Calculations on monoclinic Zr2IrGa3 (space group Cm) with r²SCAN yield a number of 4p electrons per gallium atom in filled states of 2.3 and a centroid of the occupied Ga 4p PDOS (EF = 0) of -3.46 eV.
With r²SCAN, we obtain for hexagonal Ce3AlCrS7 (space group P6_3) a number of 5d electrons per cerium atom in filled states of 1.7, a number of 4f electrons per cerium atom in filled states of 1.2, a centroid of the occupied Ce 4f PDOS (EF = 0) of -0.78 eV, a number of 3p electrons per aluminum atom in filled states of 1.6, a number of 3d electrons per chromium atom in filled states of 4.8 and a centroid of the occupied Cr 3d PDOS (EF = 0) of -2.72 eV.
With r²SCAN, we obtain for monoclinic Ti2Cr4Ge3C3 (space group C2/c) a number of 4p electrons per germanium atom in filled states of 2.8, a centroid of the occupied Ge 4p PDOS (EF = 0) of -3.83 eV, a number of 2p electrons per carbon atom in filled states of 3.3 and a centroid of the occupied C 2p PDOS (EF = 0) of -4.51 eV.
With r²SCAN, we obtain for hexagonal ScRh6GeP3 (space group P-6) a number of 4p electrons per germanium atom in filled states of 2.8, a centroid of the occupied Ge 4p PDOS (EF = 0) of -4.66 eV, a number of 3p electrons per phosphorus atom in filled states of 3.4 and a centroid of the occupied P 3p PDOS (EF = 0) of -5.12 eV.
Calculations on orthorhombic Ba2In5Sn3 (space group Ibam) with r²SCAN yield a number of 5p electrons per barium atom in filled states of 6.0, a centroid of the occupied Ba 5p PDOS (EF = 0) of -14.70 eV, a number of 5s electrons per indium atom in filled states of 1.2, a centroid of the occupied In 5s PDOS (EF = 0) of -5.64 eV, a number of 5p electrons per indium atom in filled states of 2.2 and a centroid of the occupied In 5p PDOS (EF = 0) of -3.28 eV.
Calculations on orthorhombic PtInAl (space group Pnma) with r²SCAN yield a number of 5d electrons per platinum atom in filled states of 9.0, a centroid of the occupied Pt 5d PDOS (EF = 0) of -4.32 eV, a number of 5s electrons per indium atom in filled states of 1.1, a centroid of the occupied In 5s PDOS (EF = 0) of -5.99 eV, a number of 5p electrons per indium atom in filled states of 2.0 and a centroid of the occupied In 5p PDOS (EF = 0) of -4.27 eV.
With r²SCAN, we obtain for FeSi-type ruthenium monosilicide (space group P2_13) a number of 4d electrons per ruthenium atom in filled states of 7.5, an occupied Ru 4d band centre relative to the VBM of -3.23 eV, a number of 3p electrons per silicon atom in filled states of 2.6 and an occupied Si 3p band centre relative to the VBM of -4.77 eV.
With r²SCAN+rVV10, we obtain for tetragonal BaAgSb2 (space group P4/nmm) a number of 5p electrons per antimony atom in filled states of 4.0 and a centroid of the occupied Sb 5p PDOS (EF = 0) of -1.96 eV.